* ZrTiPd [P4/nmm, tetragonal], slab: large: r²SCAN (remark: +1.54 eV and +1.52 eV on other faces) atomic hydrogen adsorption energy minus OH adsorption energy from the r²SCAN meta-GGA 1.02 eV